| Compound | Case | Functional | Remark | Average interatomic distance in the bonds that stretch [Å] |
|---|---|---|---|---|
| α-cristobalite SiO2(101) surface with 4.9 single silanol groups per nm² | band of the Si-O stretch of OH bonded to Si and Zn (one mode per cell) at the reacting site after the step Zn-O-H* + Hf(NMe2)4 → Zn-O-Hf(NMe2)3* + HNMe2 (earlier: ZnMe2 binds at O-H and loses Me as CH4, then H2O replaces the grafted group's Me with OH, releasing CH4), lateral cell size 1.6 nm² | rev-vdW-DF2 | the product may have lower forms | 1.678 |